## RhPt in No. 166, (101̄1) facet, 9.4-Å-thick slab
HSE06 results
density of states within about 0.2 eV of the Fermi level: 1.006 states/eV per atom